Calculated properties

Formula; Space group; System; Method; Result; experimental value
SrMnCl4; I41/a; -; r2SCAN+U, quasi-harmonic to first order; "orientation-averaged CLTE at 300 K calculated with r²SCAN+U 14.9 10⁻⁶/K; mean αL (r²SCAN+U, 300–1000 K) 15.5 10⁻⁶/K; average Grüneisen parameter at 300 K (r2SCAN+U) 1.03"; -
La3Cu3As4; I-43d; -; HSE06 hybrid DFT; calculated energy band gap 0.93 eV; -
hexagonal MnPO3F; P63mc; compare: mixture; RPBE; "V_RPBE 13.19 Å³ per atom; RPBE formation energy -1.982 eV/atom; largest atomic magnetic moment calculated with the RPBE functional 4.29 μ_B"; -
trigonal Hf2N2Se; P-3m1; -; HSE06 hybrid DFT; magnetization M 0.00 μ_B/atom; -
tetragonal Hg4OF2; I-42d; -; HSE06 hybrid DFT; calculated energy band gap 1.95 eV; -
tetragonal HeLaOBr; P4/nmm; -; HSE06 hybrid DFT; calculated energy band gap 5.66 eV; -
BaCa; P4/mmm; -; r2SCAN meta-GGA; enthalpy of formation 0.04 eV/atom; -
Cr3BC; Cmcm; -; r2SCAN meta-GGA; volume per atom 9.2 Å³ per atom; -
triclinic Zn2(AsO4)(OH); P-1; -; r2SCAN+rVV10; "D_calc 4.68 g/cm^3; ΔE vs. competing phases -14 meV/atom; E_coh 4.08 eV/atom"; density = 4.55 g/cm³ (paradamite, measured specific gravity)
trigonal Li7Y3Ag2P6; P31m; -; r2SCAN meta-GGA; clamped-ion permittivity ε∞ computed with the r2SCAN functional 11.63; -
cubic NaCrSe2; Fd-3m; -; r2SCAN meta-GGA; enthalpy of formation -1.08 eV/atom; -
ScMgGe; P-62m; -; r2SCAN meta-GGA; compression modulus 76 GPa; -